First-principles data

DFT (r2SCAN) predicts that Na₄Sn₂P₂Cl₃ in R-3m has a least plasma energy over polarisations of 0.01 eV, a ratio of the second-greatest to the greatest of the three principal plasma energies of 1, a share of sunlight that a flat surface absorbs of 74 %, a transmittance of daylight through a film 200 nm thick of 2 %, a plasmonic quality −ε1/ε2 at 555 nm of 0.00 and a reflectance at 555 nm of 27 %. DFT (r2SCAN) predicts that Na₇Cr₄O₈ in P-3m1 (wavelength: 633, thickness: 10) has a least plasma energy over polarisations of 0.00 eV, a ratio of the second-greatest to the greatest of the three principal plasma energies of 0.99, a width of the clear window above the lowest plasmon of 1.13 eV, a reflectance at 633 nm of 39 %, a plasmonic quality −ε1/ε2 at 633 nm of 0.00 and a lightness L* of 49. r²SCAN+rVV10 gives K3Cu5Se5 in Cmcm a least plasma energy over polarisations of 0.05 eV, a ratio of the second-greatest to the greatest of the three principal plasma energies of 0.96, a share of sunlight that a flat surface absorbs of 62 %, a transmittance of daylight through a film 10 nm thick of 96 %, a plasmonic quality −ε1/ε2 at 633 nm of 0.00 and a reflectance at 633 nm of 11 %. DFT (r2SCAN) gives LiHfS₂ in Fd-3m a least plasma energy over polarisations of 3.82 eV, a ratio of the second-greatest to the greatest of the three principal plasma energies of 1, a share of sunlight that a flat surface absorbs of 58 %, a transmittance of daylight through a film 10 nm thick of 92 %, a plasmonic quality −ε1/ε2 at 633 nm of 0.00 and a reflectance at 633 nm of 11 %. DFT (r2SCAN) gives Tb₁₂P₃Se₁₀ in R3 (wavelength: 555, thickness: 200) a least plasma energy over polarisations of 3.07 eV, a ratio of the second-greatest to the greatest of the three principal plasma energies of 0.85, a width of the clear window above the lowest plasmon of 0.00 eV, a reflectance at 555 nm of 8 %, a plasmonic quality −ε1/ε2 at 555 nm of 0.00 and a lightness L* of 39. DFT (r2SCAN) gives Mg₁₂GaP₃N₄ in P4/mmm a least plasma energy over polarisations of 1.42 eV, a ratio of the second-greatest to the greatest of the three principal plasma energies of 1, a share of sunlight that a flat surface absorbs of 71 %, a transmittance of daylight through a film 200 nm thick of 4 %, a plasmonic quality −ε1/ε2 at 555 nm of 0.00 and a reflectance at 555 nm of 27 %. DFT (r2SCAN) predicts that Cu₁₂MgAl₃S₁₆ in I-43m has a least plasma energy over polarisations of 2.77 eV, a ratio of the second-greatest to the greatest of the three principal plasma energies of 1, a share of sunlight that a flat surface absorbs of 48 %, a transmittance of daylight through a film 200 nm thick of 8 %, a plasmonic quality −ε1/ε2 at 555 nm of 0.00 and a reflectance at 555 nm of 5 %. DFT (r2SCAN) gives PdAlO₂ in R-3m a least plasma energy over polarisations of 1.07 eV, a ratio of the second-greatest to the greatest of the three principal plasma energies of 1, a share of sunlight that a flat surface absorbs of 58 %, a transmittance of daylight through a film 10 nm thick of 70 %, a plasmonic quality −ε1/ε2 at 633 nm of 0.00 and a reflectance at 633 nm of 34 %. DFT-PBEsol predicts that Zr₃C₂Cl₂ in P-3m1 (wavelength: 555, thickness: 200) has a least plasma energy over polarisations of 0.06 eV, a ratio of the second-greatest to the greatest of the three principal plasma energies of 1, a reflectance at 555 nm of 16 %, a plasmonic quality −ε1/ε2 at 555 nm of 0.00, a lightness L* of 50 and a redness a* of 9. DFT (r2SCAN) gives B1 tantalum(IV) carbide (wavelength: 633, thickness: 10) a least plasma energy over polarisations of 8.45 eV, a ratio of the second-greatest to the greatest of the three principal plasma energies of 1, a reflectance at 633 nm of 68 %, a plasmonic quality −ε1/ε2 at 633 nm of 1.04, a lightness L* of 82 and a redness a* of -2. DFT-PBEsol predicts that niobium(IV) selenide in P6₃/mmc (wavelength: 633, thickness: 10) has a least plasma energy over polarisations of 2.78 eV, a ratio of the second-greatest to the greatest of the three principal plasma energies of 1, a reflectance at 633 nm of 33 %, a plasmonic quality −ε1/ε2 at 633 nm of 0.00, a lightness L* of 68 and a redness a* of -2. DFT (r2SCAN) predicts that B2 MgTl in Pm-3m has a least plasma energy over polarisations of 9.35 eV, a ratio of the second-greatest to the greatest of the three principal plasma energies of 1, a share of sunlight that a flat surface absorbs of 14 %, a transmittance of daylight through a film 10 nm thick of 46 %, a plasmonic quality −ε1/ε2 at 633 nm of 6.52 and a reflectance at 633 nm of 93 %.